Within r²SCAN+D3(BJ), Mo3WS8 (Imm2, No. 44) (remark: doubtful) is found to have an effective mass of electrons of 0.63 mₑ.
N-niobium(V) oxide (C2/m, No. 12) was studied in r²SCAN, where its effective mass of electrons equals 0.69 mₑ. Experiment gives Nb2O5 (α) an electron mass of 4 m_e (oxygen-deficient, n-type, Seebeck effect).